VNi6Pt2 (C2/m) was studied in DFT-r2SCAN, where its average V Bader charge equals 1.31 e, its average Ni Bader charge equals 0.05 e and its average Pt Bader charge equals -0.80 e.
monoclinic Na2MnTiS4 (P2/m) was studied in DFT-r2SCAN, where its average Na Bader charge equals 0.86 e, its average Mn Bader charge equals 1.31 e, its average Ti Bader charge equals 1.87 e and its average S Bader charge equals -1.23 e.
tetragonal Rh2CuSi (P4/mmm) was studied in DFT-r2SCAN, where its average Rh Bader charge equals -0.65 e, its average Cu Bader charge equals 0.18 e and its average Si Bader charge equals 1.13 e.
orthorhombic Nb3NiN (Cmcm) was studied in DFT-r2SCAN, where its average Nb Bader charge equals 1.06 e, its average Ni Bader charge equals -1.38 e and its average N Bader charge equals -1.78 e.
monoclinic Ca2Au2In3 (C2/m) was studied in DFT-r2SCAN, where its average Ca Bader charge equals 1.40 e, its average Au Bader charge equals -1.36 e and its average In Bader charge equals -0.03 e.
trigonal LaYCu2Ga2 (P-3m1) was studied in DFT-r2SCAN, where its average La Bader charge equals 1.51 e, its average Y Bader charge equals 1.66 e, its average Cu Bader charge equals -0.78 e and its average Ga Bader charge equals -0.80 e.
Within r²SCAN+rVV10, orthorhombic Ra(NH3)2(BH4)2 (Pnc2) is found to have an average Ra Bader charge of 1.65 e, an average B Bader charge of 1.77 e, an average N Bader charge of -1.19 e and an average H Bader charge of -0.20 e.
Within DFT-r2SCAN, hexagonal SrCa2Cu6 (P6/mmm) is found to have an average Sr Bader charge of 1.33 e, an average Ca Bader charge of 1.39 e and an average Cu Bader charge of -0.68 e.
orthorhombic Y3NiSn2 (Pnma) was studied in DFT-r2SCAN, where its average Y Bader charge equals 1.57 e, its average Ni Bader charge equals -1.16 e and its average Sn Bader charge equals -1.77 e.
tetragonal Ca4LaZn5 (P4/mmm) was studied in DFT-r2SCAN, where its average Ca Bader charge equals 1.29 e, its average La Bader charge equals 1.11 e and its average Zn Bader charge equals -1.26 e.
Within DFT-r2SCAN, orthorhombic Co2PdZn8 (Immm) is found to have an average Co Bader charge of -0.21 e, an average Pd Bader charge of -0.71 e and an average Zn Bader charge of 0.14 e.
Within DFT-r2SCAN, rhombohedral YSc2Au4In (R-3m) is found to have an average Y Bader charge of 1.80 e, an average Sc Bader charge of 1.64 e, an average Au Bader charge of -1.37 e and an average In Bader charge of 0.42 e.
orthorhombic ScCrCo2Sb2 (Pmn21) was studied in DFT-r2SCAN, where its average Sc Bader charge equals 1.52 e, its average Cr Bader charge equals 0.81 e, its average Co Bader charge equals -0.65 e and its average Sb Bader charge equals -0.51 e.
Within DFT-r2SCAN, TiSnAs (P4/nmm) is found to have an average Ti Bader charge of 1.42 e, an average Sn Bader charge of -0.03 e and an average As Bader charge of -1.38 e.
NiZrTe2 (Cmce) was studied in r²SCAN+rVV10, where its average Ni Bader charge equals -0.32 e, its average Zr Bader charge equals 1.58 e and its average Te Bader charge equals -0.63 e.
Within DFT-r2SCAN, triclinic LaMnN3 (P-1) is found to have an average La Bader charge of 1.92 e, an average Mn Bader charge of 1.22 e and an average N Bader charge of -1.05 e.
Within DFT-r2SCAN, triclinic Hg2OsF8 (P-1) is found to have an average Hg Bader charge of 1.33 e, an average Os Bader charge of 2.41 e and an average F Bader charge of -0.63 e.
triclinic Tl2Mn(H2P2O7)2·2H2O (P-1) was studied in r²SCAN+U, where its average Tl Bader charge equals 0.88 e, its average Mn Bader charge equals 1.62 e, its average H Bader charge equals 0.66 e, its average P Bader charge equals 3.87 e and its average O Bader charge equals -1.51 e.
rhombohedral Sc4Ru2RhSn (R-3m) was studied in DFT-r2SCAN, where its average Sc Bader charge equals 1.51 e, its average Ru Bader charge equals -1.63 e, its average Rh Bader charge equals -1.68 e and its average Sn Bader charge equals -1.11 e.
trigonal CaAgAu2Al2 (P-3m1) was studied in DFT-r2SCAN, where its average Ca Bader charge equals 1.46 e, its average Ag Bader charge equals -0.32 e, its average Au Bader charge equals -2.14 e and its average Al Bader charge equals 1.57 e.
Ho(SeO3)Cl (Pnma) was studied in DFT-r2SCAN, where its average Ho Bader charge equals 2.26 e, its average Se Bader charge equals 2.14 e, its average Cl Bader charge equals -0.77 e and its average O Bader charge equals -1.21 e.
Within DFT-r2SCAN, trigonal Li3LaAs2 (P-3m1) is found to have an average Li Bader charge of 0.86 e, an average La Bader charge of 1.66 e and an average As Bader charge of -2.12 e.
triclinic C20H24Cl6Sn2 (P-1) was studied in r²SCAN+rVV10, where its average Sn Bader charge equals 1.86 e, its average C Bader charge equals -0.06 e, its average H Bader charge equals 0.04 e and its average Cl Bader charge equals -0.57 e.
NaPdF3 (P21/m) was studied in DFT-r2SCAN, where its average Na Bader charge equals 0.91 e, its average Pd Bader charge equals 1.13 e and its average F Bader charge equals -0.68 e.
Mg2RuPt9 (P4/mmm) was studied in DFT-r2SCAN, where its average Mg Bader charge equals 1.66 e, its average Ru Bader charge equals 0.61 e and its average Pt Bader charge equals -0.44 e.
hexagonal Rb2SnSi3O9 (P63/m) was studied in DFT-r2SCAN, where its average Rb Bader charge equals 0.89 e, its average Sn Bader charge equals 2.74 e, its average Si Bader charge equals 3.33 e and its average O Bader charge equals -1.61 e.
Within r²SCAN+rVV10, orthorhombic Sr2Au2Sb (Immm) is found to have an average Sr Bader charge of 1.39 e, an average Au Bader charge of -1.01 e and an average Sb Bader charge of -0.76 e.
orthorhombic CaPdP2O7 (Imma) was studied in DFT-r2SCAN, where its average Ca Bader charge equals 1.71 e, its average Pd Bader charge equals 0.94 e, its average P Bader charge equals 3.87 e and its average O Bader charge equals -1.48 e.
Within r²SCAN+U, orthorhombic Ba2Tb2Mn4O11 (Ibam) is found to have an average Ba Bader charge of 1.56 e, an average Tb Bader charge of 2.20 e, an average Mn Bader charge of 1.77 e and an average O Bader charge of -1.33 e.
Within DFT-r2SCAN, rhombohedral CaZrZn17 (R3m) is found to have an average Ca Bader charge of 1.34 e, an average Zr Bader charge of 1.44 e and an average Zn Bader charge of -0.16 e.
orthorhombic Pt2CdSi (Pmmn) was studied in DFT-r2SCAN, where its average Pt Bader charge equals -1.06 e, its average Cd Bader charge equals 0.54 e and its average Si Bader charge equals 1.58 e.
Within r²SCAN+rVV10, monoclinic Rb3KAu2As2 (Pm) is found to have an average Rb Bader charge of 0.73 e, an average K Bader charge of 0.76 e, an average Au Bader charge of -0.55 e and an average As Bader charge of -0.93 e.